Formula; Symmetry; Theory; Shear modulus μ [GPa]; E-modulus [GPa]
LuHf4N5; R-3m; r²SCAN; 170; 419
CsAgCu2Cl4; I222; r2SCAN+rVV10; 5; 12
V3AsN; Cmcm; r²SCAN; 81; 207
Ca3Cr2O7; Cmc2_1; r2SCAN+U; 81; 209
Ti2CF; R-3m; r²SCAN; 57.3; 150
HfSiS; P4/nmm; r2SCAN+rVV10; 102; 248
PbGe3Te4; R3m; r2SCAN+rVV10; 19; 48
YMoO3; Pnma; r2SCAN+U; 71; 190
Y2GeO5; C2/c; r²SCAN; 53; 131
Hf2FeSi2; C2/m; r²SCAN; 105; 256
Y2RhAg; P4/mmm; r2SCAN+rVV10; 30; 81
Cu2BeSiTe4; I-42m; r²SCAN; 31; 80
YGa3N4; Cm; r²SCAN; 57; 153
TbPdAl; P-62m; r²SCAN; 35; 95
MnFe2Ga3; C2/m; r²SCAN; 64; 164
cubic perovskite SrSiO3; -; r²SCAN; 164; 397